Computed values

At the r2SCAN meta-GGA level, triclinic SnZnCu$_{2}$S$_{3}$Se [#1] ([010] axis strained uniaxially by +2.4%) shows a lattice constant a of 5.429 Å, a lattice constant b of 5.619 Å, a lattice constant c of 6.686 Å, a density of 4.874 g/cm³, a mean distance to the nearest neighbour of 2.341 Å and a shortest distance from Zn to its first shell of neighbours of 2.342 Å. According to GGA-PBE, trigonal TiRuHfN$_{3}$ [#156] has a density of states within about 0.2 eV of the Fermi level of 0.446 states/eV per atom, a Drude plasma energy (mean over directions) of 4.322 eV, a Drude plasma energy (in the basal plane) of 4.007 eV, a Drude plasma energy (along c) of 4.891 eV, a resistivity times mean free path, ρλ (mean over directions) of 11.69 10⁻¹⁶ Ω m² and a resistivity times mean free path, ρλ (in the basal plane) of 12.85 10⁻¹⁶ Ω m².